Calculated properties

r²SCAN+U gives hexagonal iron(III) fluoride (FeF3) in P6322, No. 182 a largest atomic magnetic moment of 4.09 μB, a magnetization of 0.00 T and a FM stabilisation energy against the most favourable competing order of -119 meV per magnetic atom. As measured, FeF3 (R-3c) has a saturation magnetisation of 0.004 T (300 K). As measured, FeF3 (pyrochlore, Fd-3m) has an ordered moment of 3.32 μB (for Fe, neutron diffraction).
r²SCAN predicts that Cr2ZrO4 in I41/a has a largest atomic magnetic moment of 2.74 μB, a magnetization of 0.00 T and a FM stabilisation energy against the most favourable competing order of -313 meV per magnetic atom.
r²SCAN predicts that monoclinic Y2Mn2Cm2O5Te2F2 in C2, No. 5 has a largest atomic magnetic moment of 6.34 μB, a magnetization of 0.00 T and a FM stabilisation energy against the most favourable competing order of -121.2 meV per magnetic atom.
r²SCAN gives Co3Ni in Pmmn a largest atomic magnetic moment of 1.93 μB, a magnetization of 1.65 T, a magnitude of the spin polarisation of the Fermi-level density of states of 51 % and a FM stabilisation energy against the most favourable competing order of 123 meV per magnetic atom.
r²SCAN+U+rVV10 gives monoclinic Ta3FeO6F6 in P21/c, No. 14 (remark: the magnetic order is undecided) a largest atomic magnetic moment of 4.12 μB, a magnetization of 0.00 T and a FM stabilisation energy against the most favourable competing order of 0.0 meV per magnetic atom.
r²SCAN gives monoclinic V4Nb4Sr5Na3O24 in C2, No. 5 a largest atomic magnetic moment of 0.89 μB, a magnetization of 0.12 T, a magnitude of the spin polarisation of the Fermi-level density of states of 100 % and a FM stabilisation energy against the most favourable competing order of 10.3 meV per magnetic atom.
r²SCAN+U predicts that trigonal NiAgY2O5 in P3, No. 143 (remark: the magnetic order is undecided) has a largest atomic magnetic moment of 1.66 μB, a magnetization of 0.10 T, a magnitude of the spin polarisation of the Fermi-level density of states of 100 % and a FM stabilisation energy against the most favourable competing order of 0.0 meV per magnetic atom.
r²SCAN+rVV10 predicts that rhombohedral VIrBi2Te6 in R-3m, No. 166 has a largest atomic magnetic moment of 2.60 μB, a magnetization of 0.12 T, a magnitude of the spin polarisation of the Fermi-level density of states of 40 % and a FM stabilisation energy against the most favourable competing order of 6 meV per magnetic atom.
r²SCAN predicts that rhombohedral IrAuO4 in R-3m, No. 166 (remark: the magnetic order is undecided) has a largest atomic magnetic moment of 0.28 μB, a magnetization of 0.10 T, a magnitude of the spin polarisation of the Fermi-level density of states of 11 % and a FM stabilisation energy against the most favourable competing order of 0.0 meV per magnetic atom.
r²SCAN+rVV10 gives monoclinic WAlO5 in P21, No. 4 (remark: the magnetic order is undecided) a largest atomic magnetic moment of 0.57 μB, a magnetization of 0.08 T and a FM stabilisation energy against the most favourable competing order of 0.0 meV per magnetic atom.
r²SCAN+rVV10 gives cubic MnY2Te4 in Fd-3m, No. 227 a largest atomic magnetic moment of 4.40 μB, a magnetization of 0.00 T and a FM stabilisation energy against the most favourable competing order of -4 meV per magnetic atom.
r²SCAN predicts that trigonal WTi2CoN5 in P3m1, No. 156 has a largest atomic magnetic moment of 0.80 μB, a magnetization of 0.00 T, a magnitude of the spin polarisation of the Fermi-level density of states of 0.00 % and a FM stabilisation energy against the most favourable competing order of -9 meV per magnetic atom.
HSE gives orthorhombic Ga2PtCoO6 in Pnnm, No. 58 (remark: the magnetic order is undecided) a largest atomic magnetic moment of 2.64 μB, a magnetization of 0.00 T and a FM stabilisation energy against the most favourable competing order of 0.0 meV per magnetic atom.
r²SCAN gives monoclinic TaSr3O5 in Cm, No. 8 (remark: the magnetic order is undecided) a largest atomic magnetic moment of 0.08 μB and a magnetization of 0.08 T.
r²SCAN gives tetragonal Mn2Ti4Y in I4/mmm, No. 139 a largest atomic magnetic moment of 3.47 μB, a magnetization of 0.00 T, a magnitude of the spin polarisation of the Fermi-level density of states of 0.00 % and a FM stabilisation energy against the most favourable competing order of -12 meV per magnetic atom.
r²SCAN gives Ti2V5Al in P4/mmm a largest atomic magnetic moment of 2.06 μB, a magnetization of 0.00 T and a magnitude of the spin polarisation of the Fermi-level density of states of 0.00 %.
r²SCAN gives GeRuO4 in Cmcm a largest atomic magnetic moment of 1.05 μB, a magnetization of 0.00 T and a FM stabilisation energy against the most favourable competing order of -21 meV per magnetic atom.
r²SCAN+U predicts that Sr9LaNi5O20 in I4 has a largest atomic magnetic moment of 0.90 μB, a magnetization of 0.03 T, a magnitude of the spin polarisation of the Fermi-level density of states of 100 % and a FM stabilisation energy against the most favourable competing order of 5 meV per magnetic atom.
r²SCAN+rVV10 gives Gd2SnO5 in P21/c (remark: the magnetic order is undecided) a largest atomic magnetic moment of 6.84 μB, a magnetization of 0.00 T and a FM stabilisation energy against the most favourable competing order of -2 meV per magnetic atom.
r²SCAN+U predicts that Cu2Co3O4 in R-3m has a largest atomic magnetic moment of 2.34 μB, a magnetization of 0.00 T, a magnitude of the spin polarisation of the Fermi-level density of states of 0.00 % and a FM stabilisation energy against the most favourable competing order of -113 meV per magnetic atom.
r²SCAN+rVV10 gives tetragonal Mn2ZnSiS5 in I4/mmm, No. 139 a largest atomic magnetic moment of 4.43 μB, a magnetization of 0.00 T and a FM stabilisation energy against the most favourable competing order of -64 meV per magnetic atom.
r²SCAN+rVV10 gives orthorhombic MnMgGeTe3 in Pmn21, No. 31 a largest atomic magnetic moment of 4.12 μB, a magnetization of 0.00 T and a FM stabilisation energy against the most favourable competing order of -426 meV per magnetic atom.
r²SCAN+U predicts that orthorhombic Fe2Si2O7 in Aea2, No. 41 has a largest atomic magnetic moment of 3.70 μB, a magnetization of 0.00 T and a FM stabilisation energy against the most favourable competing order of -190 meV per magnetic atom.
r²SCAN predicts that tetragonal VLa6N in P4/nmm, No. 129 has a largest atomic magnetic moment of 0.59 μB, a magnetization of 0.00 T and a magnitude of the spin polarisation of the Fermi-level density of states of 0.00 %.
r²SCAN gives triclinic CaNF in P-1, No. 2 a largest atomic magnetic moment of 0.29 μB and a magnetization of 0.00 T.
r²SCAN predicts that cubic Co7Ti in Fm-3m, No. 225 has a largest atomic magnetic moment of 2.05 μB, a magnetization of 1.36 T, a magnitude of the spin polarisation of the Fermi-level density of states of 71 % and a FM stabilisation energy against the most favourable competing order of 123 meV per magnetic atom.
r²SCAN gives tetragonal Pd4Ni2Te in P4/mmm, No. 123 a largest atomic magnetic moment of 1.33 μB and a magnitude of the spin polarisation of the Fermi-level density of states of 0.00 %.
r²SCAN+U+rVV10 gives triclinic Co2Sb2O5 in P-1, No. 2 a largest atomic magnetic moment of 2.56 μB, a magnetization of 0.00 T and a FM stabilisation energy against the most favourable competing order of -1 meV per magnetic atom.
r²SCAN+rVV10 gives monoclinic NiSi2Se5F in Pc, No. 7 a largest atomic magnetic moment of 1.04 μB, a magnetization of 0.00 T and a FM stabilisation energy against the most favourable competing order of -81 meV per magnetic atom.
r²SCAN predicts that orthorhombic Y6B in Pmma, No. 51 (remark: the magnetic order is undecided) has a largest atomic magnetic moment of 0.41 μB, a magnetization of 0.19 T, a magnitude of the spin polarisation of the Fermi-level density of states of 2 % and a FM stabilisation energy against the most favourable competing order of 0.0 meV per magnetic atom.
r²SCAN+rVV10 gives monoclinic FeCoSe3 in C2/m, No. 12 a largest atomic magnetic moment of 3.16 μB, a magnetization of 0.00 T, a magnitude of the spin polarisation of the Fermi-level density of states of 0.00 % and a FM stabilisation energy against the most favourable competing order of -63 meV per magnetic atom.
r²SCAN+rVV10 predicts that Fe3TaSe5 in P21/m has a largest atomic magnetic moment of 3.06 μB, a magnetization of 0.00 T, a magnitude of the spin polarisation of the Fermi-level density of states of 0.00 % and a FM stabilisation energy against the most favourable competing order of -213 meV per magnetic atom.